Computed values

We ran PBE on SnGeSi2O8 in P2/m (-2.4% biaxial strain in the (001) plane) and found that its atomic volume is 9 Å3/atom.